Simulation summary

* GdScO3 in R-3: DFT-r2SCAN shortest Sc–O distance 2.09 Å, shortest Gd–O distance 2.24 Å